Compound  Symmetry  Case  Theory  Remark  Result
Lu3Al  Pm-3m  -  PBEsol  -  crystallographic density D_x 9.592 g cm⁻³; mean distance to the closest neighbouring atom 3.233 Å; lattice parameter along the a axis 4.572 Å; Lu-site bond length averaged over the 12 nearest neighbours 3.233 Å
Ni2V3  I4/mmm  -  r2SCAN  -  lattice parameter along the a axis 2.501 Å; lattice constant c 19.07 Å; crystallographic density D_x 7.526 g cm⁻³; mean distance to the closest neighbouring atom 2.501 Å; smallest first-neighbour distance of nickel 2.501 Å; longest Ni–X distance (X = first-shell neighbor) 2.580 Å
Ba2N2F  C2/c  under biaxial strain of -2% in the (001) plane  r2SCAN  doubtful  ΔE vs. the undeformed cell 3.884 meV atom⁻¹
tetradymite-type Bi2Se2Te  -  [1-100], [11-20] shear strain component = +1.2%  GFN1-xTB (tight binding)  -  ΔE vs. the undeformed cell 0.224 meV atom⁻¹; σ_shear 0.220 GPa